DFT results

At the PBEsol level, Y2AlVO7 in Cm (remark: doubtful) shows a CBM effective mass of 3.48 mₑ.
According to PBE+D4, In2TeSe in No. 8 (uniaxial [100] strain of -2.4%) has a CBM effective mass of 0.07 mₑ.
At the PBEsol level, Ga6As3PSb2 in No. 1 (remark: doubtful: the gap is so narrow that the bands may be inverted) shows a CBM effective mass of 0.02 mₑ.
At the PBE+D3(BJ) level, demicheleite-(Cl) (BiSCl) in No. 62 (-4.5% axial strain along [010] at fixed cross-section) shows a CBM effective mass of 0.78 mₑ.
At the LDA level, NaAg3Li4S4 in P-43m shows a CBM effective mass of 0.19 mₑ.
At the r2SCAN level, K5CuSe3 in No. 189 (constrained to the K5NaSe3 lattice) shows a CBM effective mass of 0.28 mₑ.
According to r2SCAN, Pb2TiSnO6 in P4/mmm has a CBM effective mass of 0.30 mₑ.
According to PBE, SnSi6C7 in No. 160 (+3% axial strain along [11-20] at fixed cross-section) has a CBM effective mass of 0.39 mₑ.
According to LDA, SiC in No. 194 has a CBM effective mass of 0.16 mₑ. Measurements on SiC (α, wurtzite, P63mc) find an electron mass of 0.6 m_e.
According to PBE, GeSiO4 in No. 5 has a CBM effective mass of 0.56 mₑ.
At the AM05 level, Ag2SnBr4Cl2 in No. 139 shows a CBM effective mass of 0.31 mₑ.
According to PBEsol, TaVO5 in P2/m (at 5 GPa) (remark: doubtful) has a CBM effective mass of 0.77 mₑ.
At the PBE level, NaBiO2 in C2/m shows a CBM effective mass of 0.51 mₑ.
According to GFN1-xTB (tight binding), WMo3S4Se4 in Pm (remark: doubtful: it relaxed to a cell whose proportions differ from the given one's by over 8%) has a CBM effective mass of 0.87 mₑ.
According to PBE+D3(BJ), Mg4SnSiO8 in No. 216 (+3% (001) biaxial strain) has a CBM effective mass of 0.31 mₑ.
According to PBEsol, γ-WO3 (strained +3.6% in shear between [010] and [100]) (remark: doubtful: the cells may differ in a second way, such as a distortion that only some of them made, so their differences needn't come from the stated change) has a CBM effective mass of 0.41 mₑ. Measurements on unstrained WO3 (P21/c) find an electron mass of 0.9 m_e (298 K, approximate value).
According to PBEsol, SiGe in No. 15 (at 0.5 GPa) (remark: doubtful) has a CBM effective mass of 0.26 mₑ.
At the PBE level, Ca2SbBr in P-6m2 shows a CBM effective mass of 0.26 mₑ.
At the PBE level, W2S3Se in No. 156 shows a CBM effective mass of 0.46 mₑ.
At the RPBE level, GeSSe in No. 5 (chemically ordered, C2) shows a CBM effective mass of 0.66 mₑ.
According to PBEsol+D3(BJ), γ-P3N5 (-2.4% (001) biaxial strain) has a CBM effective mass of 1.10 mₑ.
According to PBE, RbAgAu6S4 in No. 8 (uniaxial [010] strain of +1%) has a CBM effective mass of 0.37 mₑ.
At the optB86b-vdW level, HfSSe in No. 12 (strained +1.2% in shear between [010] and [100]) (remark: doubtful) shows a CBM effective mass of 0.42 mₑ.
At the r2SCAN level, LuScO3 in No. 140 shows a CBM effective mass of 0.38 mₑ.
At the PBE level, ScGaMgO4 in R3m shows a CBM effective mass of 0.41 mₑ.
According to rev-vdW-DF2, MgZnF4 in No. 141 (at 7.5 GPa) has a CBM effective mass of 0.46 mₑ.
At the PBEsol level, LiCuIn2Se4 in No. 82 (-1.5% (001) biaxial strain) shows a CBM effective mass of 0.07 mₑ.
At the r2SCAN level, SnSi3O8 in No. 1 shows a CBM effective mass of 0.85 mₑ.
At the SCC-DFTB (tight binding) level, hexagonal diamond Si (-1% (10-10) biaxial strain) shows a CBM effective mass of 0.12 mₑ. In the lab, unstrained Si (phase not stated) shows an electron mass of 0.19 m_e (light electrons (smaller of two masses)).
According to PBE, SnGeC14 in No. 38 has a CBM effective mass of 0.52 mₑ.
According to PBEsol, Li8HfO6 in No. 148 (remark: doubtful) has a CBM effective mass of 1.49 mₑ.
At the r2SCAN level, TiSiC2 in No. 156 (remark: doubtful) shows a CBM effective mass of 0.95 mₑ.